First-principles data

* Ga2Al3BAs6 (space group Cm), -1.2% biaxial strain in the (010) plane: EV93 hole effective mass mh* harmonically averaged over directions 0.299 m₀
* Sr3Sc4O9 (space group R3): hybrid DFT (HSE06) (remark: doubtful) hole effective mass mh* harmonically averaged over directions 3.664 m₀
* cubic perovskite potassium manganese chloride, -3% biaxial strain parallel to (111): HISS (remark: doubtful) hole effective mass mh* harmonically averaged over directions 0.954 m₀
* wurtzite-kesterite Ag2ZnSiS4, -1.5% strain applied along the [010] axis: DFT-PBEsol hole effective mass mh* harmonically averaged over directions 0.790 m₀, elastic strain energy 0.849 meV per atom, longitudinal stress in uniaxial tension (+) or compression (−) -0.834 GPa
* AgH4WNS4 (space group I-4): DFT (LDA) hole effective mass mh* harmonically averaged over directions 1.283 m₀
* MgZn6Te7 (space group R3m), +0.75% biaxial strain parallel to (11-20): DFT (r2SCAN) hole effective mass mh* harmonically averaged over directions 0.285 m₀, elastic strain energy 0.835 meV per atom, average in-plane normal stress (+ tensile, − compressive) 0.693 GPa
* baddeleyite-type TiO2 (space group P21/c), +2% uniaxial strain along [010]: mBEEF hole effective mass mh* harmonically averaged over directions 1.064 m₀; vs lab value: unstrained TiO2 (anatase, I41/amd): hole mass 0.8 m_e
* Mg2AgAlTe4 (space group I-42m), -1% biaxial strain in the (100) plane: r2SCAN+rVV10 hole effective mass mh* harmonically averaged over directions 0.469 m₀, elastic strain energy 0.886 meV per atom, average in-plane normal stress (+ tensile, − compressive) -0.443 GPa